Calculated properties

TaN (Fm3̄m, #225), random substitution of tantalum by aluminum, concentration 6% on the tantalum sublattice, 2.9 per 100 sites overall by DFT-PBEsol (remark: the perfect host distorts too) → typical distance from Al to the nearest Al 3.81 Å, typical distance from Al to the nearest Ta 3.05 Å, typical distance from Al to the nearest N 1.98 Å, typical distance from Ta to the nearest Ta 2.85 Å, typical distance from Ta to the nearest N 2.17 Å, typical distance from N to the nearest N 2.86 Å